Calculated properties

A W atom (bonded to 1 N at 2.08 Å, 1 O at 2.37 Å and 6 W at 2.65 to 3.23 Å; bonded to the added N; in the electrode's outer plane) at N on O's site (1.3 Å outside the electrode's outer plane) in a stack of W(110)/a-HfO₂/W(110) stack with 6.2 extra O atoms per nm² was studied in r2SCAN ΔSCF (remark: atoms' shifts narrowly missed their lab check; one small model of the interface; the stack has a lower, rebuilt form), where its W 4f7/2 BE (vs. E_F, calibrated to one measured line) equals 31.35 eV and its W 4f BE shift vs. the mean BE inside the defect-free electrode equals 0.27 eV. A surface W atom (bonded to 10 W, and to C of the adsorbate; level with the adsorbate-free surface's top heavy atom) beside intact adsorbed Ta(NMe2)5 on pristine W(110) (surface coverage 0.88 nm⁻²) was studied in PBEsol ΔSCF on r2SCAN+rVV10 geometries (remark: its lab check passed, but had no case like this; partly dissociated, with a bond stretched by over 18%; at best metastable, as a reacted form is lower), where its W 4f7/2 binding energy (referenced to the Fermi level, calibrated to one measured line) equals 31.19 eV and its W 4f7/2 binding energy shift relative to the substrate peak equals -0.20 eV. Within HSE06 ΔSCF, an added W atom (bonded to 4 O at 1.74 to 1.82 Å; 1.4 Å into the amorphous InGaZnO4 from the interface) at W on Ga's site with added F (charge +2; at the interface) in a stack of a-Al₂O₃/a-InGaZnO₄ stack (remark: atoms' shifts narrowly missed their lab check; one small model of the interface; includes a wider rearrangement of the stack; atoms move off their sites) is found to have a W 4f7/2 photoelectron binding energy E_b (from the a-InGaZnO₄ valence-band top, scale anchored to one experimental line) of 33.68 eV. Within LAK ΔSCF on r2SCAN geometries, a W atom (bonded to 1 F at 2.20 Å and 7 W at 2.60 to 3.28 Å; bonded to the added F; in the electrode's outer plane that the polarization points towards) at F on O's site (2.1 Å into the orthorhombic Hf0.5Zr0.5O2 from the electrode's outer plane that the polarization points towards) in a stack of slab of orthorhombic Hf₀.₅Zr₀.₅O₂ between the (001) faces of two tungsten electrodes (remark: atoms' shifts narrowly missed their lab check; one small model of the interface) is found to have a W 4f7/2 BE (vs. E_F, calibrated to one measured line) of 30.84 eV and a W 4f BE shift vs. the mean BE inside the defect-free electrode of -0.17 eV. A W atom (in F5W; bonded to 5 F, and to 2 O of the surface) of the adsorbed product of the step WF6 → WF5* + F* on clean MgO(100) slab (surface coverage 0.71 nm⁻²) was studied in HSE06 ΔSCF on r2SCAN+rVV10 geometries (remark: its lab check passed, but had no case like this; its calibration, in a metal, may not carry over; the product may have lower forms; less sure, as electrons probably drifted into a level that the hole pulls down; less sure for a transition metal in a compound), where its W 4f7/2 binding energy (referenced to the vacuum level of the adsorbate-free surface, calibrated to one measured line) equals 41.31 eV. Within PBEsol ΔSCF on r2SCAN+rVV10 geometries, a W atom (in Cl3W; bonded to 3 Cl, and to 4 Rh of the surface) of the adsorbed product of the step WCl4* → WCl3* + Cl* (earlier: WCl5 dissociates at its bond to Cl) on pristine Rh(111) (surface coverage 1.01 nm⁻²) (remark: its lab check passed, but had no case like this; its calibration, in a metal, may not carry over; the product may have lower forms; less sure for a transition metal in a compound) is found to have a W 4f7/2 binding energy (referenced to the Fermi level, calibrated to one measured line) of 32.30 eV. A W atom (bonded to 6 F, and to As of the surface) of intact adsorbed WF6 on bare GaAs(110) (coverage 0.74 per nm²) was studied in PBEsol ΔSCF on r2SCAN+rVV10 geometries (remark: its lab check passed, but had no case like this; its calibration, in a metal, may not carry over; less sure, as electrons probably drifted into a level that the hole pulls down; less sure for a transition metal in a compound), where its W 4f7/2 binding energy (referenced to the vacuum level of the adsorbate-free surface, calibrated to one measured line) equals 40.58 eV. Within LAK ΔSCF on r2SCAN geometries, a W atom (bonded to 2 Al at 2.56 to 2.61 Å and 10 W at 2.64 to 3.25 Å; in the electrode's outer plane) in a stack of amorphous Al2O3 between W(110) electrodes (remark: atoms' shifts narrowly missed their lab check; one small model of the interface; the stack has a lower, rebuilt form) is found to have a W 4f7/2 BE (vs. E_F, calibrated to one measured line) of 30.52 eV and a W 4f binding energy shift relative to the average peak position in the electrode interior of -0.66 eV. Within PBEsol ΔSCF on r2SCAN+rVV10 geometries, a W atom (in F5W; bonded to 5 F, and to O of the surface) of the adsorbed product of the step O-H* + WF6 → O-WF5* + HF on α-quartz-type SiO₂(101̄0) with a vicinal silanol density of 7.6 per nm² (surface coverage 0.76 nm⁻²) (remark: its lab check passed, but had no case like this; its calibration, in a metal, may not carry over; the product may have lower forms; less sure, as electrons probably drifted into a level that the hole pulls down; functionals disagree widely; less sure for a transition metal in a compound) is found to have a W 4f7/2 binding energy (referenced to the vacuum level of the adsorbate-free surface, calibrated to one measured line) of 43.32 eV. Within RPBE ΔSCF on r2SCAN+rVV10 geometries, a W atom (in Cl4W; bonded to 4 Cl, and to 4 Ta of the surface) of the adsorbed product of the step WCl5 → WCl4* + Cl* on bare Ta(110) (coverage 0.81 per nm²) (remark: its lab check passed, but had no case like this; its calibration, in a metal, may not carry over; the product may have lower forms; less sure for a transition metal in a compound) is found to have a W 4f7/2 binding energy (referenced to the Fermi level, calibrated to one measured line) of 31.12 eV.